compound, space group, case, theory, remark, result
NiPt3Zr4Ge4, "R3m, rhombohedral", -, r²SCAN, -, hole effective mass (harmonic mean over directions) 0.458 m_0
Zn3Pt3Mg2, "Amm2, orthorhombic", -, PET-MAD-S 1.6 (machine-learned potential), -, polycrystalline shear modulus in the Voigt-Reuss-Hill approximation 54.34 GPa; Young's modulus (Voigt–Reuss–Hill average) 142.4 GPa; Poisson's ratio (Hill) 0.310; longitudinal sound velocity vl (polycrystalline) 4.196 km/s; polycrystalline shear wave velocity 2.201 km/s; elastic Debye temperature θD 294.9 K
NbSiBi, "P4/nmm, tetragonal", -, r²SCAN, -, calculated energy gap 0.0 eV
Ni7Al, I4/mmm, +0.75% biaxial strain in the (100) plane, HSE, doubtful, atomic volume 11 A^3/atom
TiOsTe, F-43m, -, HSE, -, atomic volume 19 A^3/atom
Ga3Sc2La, "P4/mmm, tetragonal", -, HISS, -, frequency of the lowest Γ-point optical mode (negative values denote imaginary frequencies) 78.58 cm⁻¹
ordered CdSe0.5Te0.5, "P3m1, trigonal", -, r2SCAN+rVV10+SOC, -, heat of formation -0.6 eV per atom
Sn2AgMgSr, "I-4m2, tetragonal", -, HSE03, -, atomic volume 27 A^3/atom
ordered CaGa1.5Al0.5, "Cm, monoclinic", -, HSE12, -, calculated energy gap 0.0 eV
PtCa4, "Pm-3m, cubic", -, vdW-DF3-opt2, -, heat of formation -0.4 eV per atom
PbPdBaSi2, "I4mm, tetragonal", cell parameters taken from BaPdGeSi2, GGA-PBEsol, -, N(E) within ~0.2 eV of EF 0.329 states/eV per atom
SrCsH2F, "P4/mmm, tetragonal", biaxially strained by +3% in the (001) plane, r²SCAN, -, perpendicular strain ε⊥ along the (001) normal -0.749 %